DFT results

With HSE, we obtain for aluminum vacancies in wurtzite AlN (in the q = -3 charge state) (remark: a lower structure may have been missed; this charge state may not be the stable one) a vacancy–N distance (3 nearest N atoms) of 2.07 angstrom and a distance of the 4th nearest nitrogen atom from the vacant lattice site of 2.23 angstrom.